DFT results

According to r²SCAN+rVV10, orthorhombic NpPd2Sb [No. 63] has a density of 11.56 g/cm³, an energy above competing phases of 80 meV/atom, a cohesive energy of 4.85 eV/atom and a states at Fermi level of 0.50 per eV per atom. At the r²SCAN+rVV10 level, monoclinic SnNbF6 [No. 12] shows an energy of formation of -3.0 eV/atom. At the r2SCAN level, orthorhombic Ag2ZrGa [No. 63] shows a net moment of 0.0 μB/atom. At the r2SCAN level, monoclinic LiBe3O2(BO3) [No. 4] shows a volume of 7 Å³/atom.